Simulation summary

[r²SCAN] a-Ga-Zn-O (cation ratio Ga:Zn = 1:1), O atom (bonded to 3 Ga at 1.85 to 2.01 Å), pristine structure from quench run 2 (remark: such values missed their lab check; a learned potential made the glass): oxygen-17 quadrupolar coupling C_Q = 6.07 MHz, EFG asymmetry parameter η = 0.39
[r²SCAN ΔSCF on r²SCAN+rVV10 geometries] non-crystalline SiO₂ carrying 4.1 OH per nm² of surface, C atom (in a molecule with no bond to the surface; bonded to 3 H and C; one of 4 alike) of intact adsorbed SiH3(NiPr2), surface concentration Γ = 0.69 nm⁻² (remark: not checked against measurements; one small patch, and a learned potential made the glass; the surface is metastable, as it has a lower form; at best metastable, as a reacted form is lower): ΔE_B(C 1s) relative to C coordinated by 3 H and one C in SiH₃(NiPr₂) gas = 0.18 eV, initial-state C 1s binding energy shift with respect to C bound to 3 H and another C in gaseous SiH₃(NiPr₂) = 0.76 eV, relaxation contribution to the C 1s chemical shift, referenced to carbon bonded to 3 H and one C in the free SiH₃(NiPr₂) molecule = -0.58 eV